* ZnEt2 adsorbed on hydroxylated α-Al2O3(0001), with 15.3 bridging OH per nm², coverage 0.73 per nm², intact: ωB97M-V//r²SCAN+rVV10 (remark: not checked against measurements) adsorption energy (negative if bound) -0.90 eV
* hexafluorobutadiene adsorbed on α-quartz SiO2(0001) with 9.7 geminal silanols per nm², coverage 0.70 per nm², intact: HSE06-D3//r²SCAN+rVV10 (remark: the same calculation in r2SCAN+rVV10 missed its lab check) adsorption energy (negative if bound) -0.34 eV
* Mo(C6H6)2 on p(2×2)-O/Ru(0001), 0.25 ML O in hcp hollows, coverage 0.99 per nm², intact: rev-vdW-DF2 (remark: not checked against measurements; at best metastable, as a reacted form is lower in r2SCAN+rVV10) adsorption energy (negative if bound) -1.24 eV
* acetic acid adsorbed on hydroxylated monoclinic HfO2(001), with 7.6 bridging OH per nm², coverage 0.95 per nm², intact: RPA@PBEsol//r²SCAN+rVV10 (remark: not checked against measurements; at best metastable, as a reacted form is lower in r2SCAN+rVV10) adsorption energy (negative if bound) -1.16 eV
* Si-terminated IrSi(011) slab (axes b < a < c) carrying adsorbed O2: optB88-vdW//rev-vdW-DF2 (remark: the same calculation in rev-vdW-DF2 missed its lab check; some starts fell apart, so it may be short-lived) adsorption energy (negative if bound) -2.35 eV, formation energy (against H2O(g) and H2(g)) 2.42 eV
* C2H2 on C-precovered Rh(111) (4.0 C/nm²), 1.01 nm² cell: r²SCAN+rVV10//rev-vdW-DF2 (remark: the same calculation in rev-vdW-DF2 missed its lab check on clean surfaces; the slab's lower magnetic state isn't used) adsorption energy (negative if bound) -2.80 eV, change in adsorption energy from the clean surface (positive if weaker) 0.35 eV
* NH3 adsorbed on Mo(110)-(2×1)-O with 0.5 ML O in threefold hollows, coverage 0.89 per nm², intact: r²SCAN+rVV10 (remark: not checked against measurements) adsorption energy (negative if bound) -1.19 eV
* SiCl2 adsorbed on Si(100)-(2×1), with one H on each dimer atom, coverage 0.85 per nm², intact: RPBE-D3//r²SCAN+rVV10 (remark: not checked against measurements; at best metastable, as a reacted form is lower in r2SCAN+rVV10) adsorption energy (negative if bound) -0.49 eV